Computed values

Calculations on Al on Si's site next to interstitial O in diamond cubic Si in Fd-3m (charge 0, spin 1/2, about Cs symmetry, nucleus: Si with 3 Si at 2.31 to 2.34 Å and 1 Al at 2.55 Å, with the most spin) with PBEsol on HSE06 geometries (remark: this charge is never the stable one; probably depends on the cell's size; sensitive to the k-mesh; the isotropic part lacks core polarization) yield an A_iso(²⁹Si) of -21.9 MHz and a b(²⁹Si) (A∥ = a + 2b) of -17.8 MHz.
Calculations on the complex formed by C-site B and C-site N in 4H-SiC (4H polytype, charge +1, spin 1/2, on the hexagonal site of C and the quasi-cubic site of C, about C1 symmetry, nucleus: Si with 2 C at 1.87 Å, 1 N at 1.91 Å and 1 B at 1.92 Å, 1.92 Å from the atom with the most spin) with PBEsol on HSE06 geometries (remark: the isotropic part lacks core polarization) yield an A_iso(²⁹Si) of 13.0 MHz and a b(²⁹Si) (A∥ = a + 2b) of -0.59 MHz.
With PBEsol on HSE06 geometries, we obtain for the complex formed by Si-site Ti and a N vacancy in β-Si₃N₄ in #176 (charge -2, spin 1/2, on the N site with 3 Si at a mean 1.74 Å, about Cs symmetry, nucleus: Si with 4 N at 1.68 to 1.75 Å, 3.29 Å from the atom with the most spin) (remark: the isotropic part lacks core polarization) an A_iso(²⁹Si) of -34.1 MHz and a b(²⁹Si) (A∥ = a + 2b) of -1.60 MHz.
Calculations on a native Si interstitial in α-quartz SiO₂ (charge +1, spin 1/2, about C1 symmetry, nucleus: Si with 3 O at 1.59 to 1.62 Å and 1 Si at 2.30 Å, 2.3 Å from the atom with the most spin) with PBEsol on HSE06 geometries (remark: the state is in doubt; the isotropic part lacks core polarization) yield an A_iso(²⁹Si) of -269 MHz and a b(²⁹Si) (A∥ = a + 2b) of -15.7 MHz.